At the HSE06 with r²SCAN's spin-orbit shift level, a vertical ZrS2/PtSeTe heterostructure of monolayers (remark: unreliable, as it has next to no gap) shows a calculated band gap of the bottom layer of 1.131 eV and a calculated band gap of the top layer of 1.981 eV.